Simulation summary

Nb_i in amorphous Si3N4, net charge 0, mean of per-cell minimum-energy sites by PBEsol on r²SCAN geometries (remark: not checked against measurements; a learned potential made the glass; the guest binds to a flaw of the glass in some cells) -> solution energy (against bulk Nb) 1.43 eV, solution energy (against a free Nb atom) -6.28 eV
TiSi [Pnma], W-for-Si substitution (W_Si), chemical-potential range limited by precipitation of the pure elements or by vacancies forming spontaneously, without other compounds as competing phases by optB86b-vdW on r²SCAN geometries (remark: not checked against measurements) -> solution energy (Ti-rich, W from bulk W) 1.64 eV, solution energy (Si-rich, W from bulk W) 3.18 eV
an extra Fe atom in organosilicate glass (SiCOH) with two methyl groups to three Si, charge 0, mean over cells' lowest sites by HSE06 on r²SCAN geometries (remark: not checked against measurements; the glass is a bond-switching model) -> solution energy (against a free Fe atom) -0.70 eV
vitreous As2Se3, one NO molecule, most favorable site in one cell, center to nearest glass atom 2.7 Å before insertion, shortest contact after insertion 2.91 Å for N–Se by PBE0-D3(BJ) on r²SCAN+rVV10 geometries (remark: not checked against measurements; a learned potential made the glass; the search can miss sites where the gas takes an electron or reacts) -> solution energy (from the free gas, negative if bound) -0.19 eV
ZrC [Fm-3m], In-for-C substitution (In_C), chemical-potential range limited by precipitation of the pure elements or by vacancies forming spontaneously, without other compounds as competing phases by optB86b-vdW on r²SCAN geometries (remark: not checked against measurements) -> solution energy (Zr-rich, In from bulk In) 4.39 eV, solution energy (C-rich, In from bulk In) 5.57 eV
Ta4N5 [I4/m], Zn-for-N substitution (Zn_N), most stable of the symmetry-inequivalent sites by optB86b-vdW on r²SCAN geometries (remark: not checked against measurements) -> solution energy (against bulk Zn and N2) 4.09 eV
Zn_i in amorphous Si2N2O, net charge 0, mean of per-cell minimum-energy sites by r²SCAN+rVV10 on r²SCAN geometries (remark: not checked against measurements; a learned potential made the glass; the guest binds to a flaw of the glass in some cells; the glass settled further in some cells) -> solution energy (against bulk Zn) 0.68 eV, solution energy (against a free Zn atom) -1.01 eV
an extra Mo atom in amorphous SiO2 of low density, charge +1, Fermi level at mid-gap, mean over cells' lowest sites by r²SCAN (remark: not checked against measurements; the glass is a bond-switching model) -> solution energy (against bulk Mo) 4.30 eV, solution energy (against a free Mo atom) -1.32 eV
vitreous MgAl2O4, one H2 molecule, most favorable site in one cell, center to nearest glass atom 2.34 Å before insertion, shortest contact after insertion 2.23 Å for H–O by r²SCAN+rVV10 (remark: not checked against measurements; a learned potential made the glass) -> solution energy (from the free gas, negative if bound) -0.08 eV, zero-point correction to the solution energy 0.13 eV
NbSi2 [P6_222], Cr-for-Si substitution (Cr_Si), chemical-potential range limited by precipitation of the pure elements or by vacancies forming spontaneously, without other compounds as competing phases by RPBE on r²SCAN geometries (remark: not checked against measurements) -> solution energy (Nb-rich, Cr from bulk Cr) 1.07 eV, solution energy (Si-rich, Cr from bulk Cr) 1.86 eV
VN [P-6m2], Hf-for-vanadium substitution (Hf_V), chemical-potential range limited by precipitation of the pure elements or by vacancies forming spontaneously, without other compounds as competing phases by r²SCAN (remark: not checked against measurements) -> solution energy (V-rich, Hf from bulk Hf) 0.97 eV, solution energy (N-rich, Hf from bulk Hf) -1.74 eV
NiSi2 [Fm-3m], Bi-for-Ni substitution (Bi_Ni) by PBEsol on r²SCAN geometries (remark: not checked against measurements) -> solution energy (against bulk Bi and bulk Ni) 7.05 eV
RuTi [Pm-3m], chlorine trapped by the ruthenium vacancy, Cl coordination: 4 Ti + 1 Ru, vacancy E_f included, Cl ref.: HCl with H2 evolved, Ru ref.: pure element by PBEsol on rescaled r²SCAN geometries (remark: not checked against measurements) -> solution energy (without zero-point energy) 3.80 eV, solution energy (with zero-point energy from r2SCAN) 3.80 eV
vitreous Na2Si2O5, one H2 molecule, most favorable site in one cell, center to nearest glass atom 2.83 Å before insertion, shortest contact after insertion 2.53 Å for H–O by r²SCAN+rVV10 (remark: not checked against measurements; a learned potential made the glass) -> solution energy (from the free gas, negative if bound) -0.18 eV, zero-point correction to the solution energy 0.08 eV
NiAl [Pm-3m], Be-for-Al substitution (Be_Al) by optB86b-vdW on r²SCAN geometries (remark: not checked against measurements) -> solution energy (against bulk Be and bulk Al) 0.76 eV
vitreous Y2Si2O7, one triplet O2 molecule, lowest-energy solute site in one amorphous cell, centred 2.42 Å from the nearest atom of the solute-free host, minimum solute–host separation r(O–O) = 2.53 Å by PBE0-D3(BJ) on r²SCAN+rVV10 geometries (remark: not checked against measurements; a learned potential made the glass; the search can miss sites where the gas takes an electron or reacts) -> solution energy (from the free gas, negative if bound) 0.46 eV
interstitial Ti in fluorinated silica glass (SiOF) containing 7% F, charge q = +1, EF − E_VBM = Eg/2, mean of the per-cell minimum-energy sites by PBEsol on r²SCAN geometries (remark: not checked against measurements; the glass is a bond-switching model) -> solution energy (against bulk Ti) 1.55 eV, solution energy (against a free Ti atom) -4.27 eV
RhSi [Pnma], Sn-for-Si substitution (Sn_Si) by r²SCAN (remark: not checked against measurements) -> solution energy (against bulk Sn and bulk Si) 1.38 eV
La_i in amorphous GeO2, charge q = +2, EF − E_VBM = Eg/2, mean of the per-cell minimum-energy sites by DD-PBE0 on r²SCAN geometries (remark: not checked against measurements; a learned potential made the glass) -> solution energy (against a free La atom) -9.97 eV
Mn_i in amorphous Al2O3, charge q = +1, EF − E_VBM = Eg/2, mean of the per-cell minimum-energy sites by PBEsol on r²SCAN geometries (remark: not checked against measurements; a learned potential made the glass; charge or spin leaves the guest in some cells) -> solution energy (against bulk Mn) 1.74 eV, solution energy (against a free Mn atom) -2.81 eV
TiSi2 [Cmcm], interstitial Br, most stable site, Br takes a site of Si and pushes that atom out, Br next to 6 Ti and 7 Si, host Si displaced off the lattice sites, Br taken from HBr with release of H2 by RPBE on rescaled r²SCAN geometries (remark: not checked against measurements; the lowest interstitial has a host atom off its site, which may take a high barrier to reach) -> solution energy (without zero-point energy) 7.72 eV, solution energy (with zero-point energy from r2SCAN) 7.72 eV
NbB2 [P6/mmm], Pt interstitial (Pt_i) by RPBE on r²SCAN geometries (remark: not checked against measurements; it pushes an atom of B off its site) -> solution energy (against bulk Pt) 6.47 eV
Au [Fm-3m], substitutional Bi impurity (Bi_Au) by optB86b-vdW on r²SCAN geometries (remark: not checked against measurements) -> solution energy (against bulk Bi) 0.45 eV
WSi2 [I4/mmm], Ir on W's site by r²SCAN (remark: not checked against measurements; may not be converged with the cell's size) -> solution energy (against bulk Ir and bulk W) 1.20 eV